Within SevenNet-l3i5+D3(BJ) (machine-learned potential), HS [P4₁2₁2] is found to have a shear modulus (Hill average) of 7.28 GPa, a Young's modulus (Hill average) of 18.65 GPa, an elastic constant C11 of 26.41 GPa, an elastic constant C12 of 8.81 GPa, an elastic constant C13 of 9.71 GPa and an elastic constant C33 of 19.46 GPa.